Computed values

Sr4Ru2CoNiSi4 (P1)
functional: DFT (PBEsol)
DOS within ~0.4 eV of EF: 0.615 states/eV per atom
energy relative to the I-42m ordering: 3.082 meV per atom

La2Zn3Si (Fmmm, No. 69)
functional: HSE06 hybrid DFT
formation energy: -0.5 eV/atom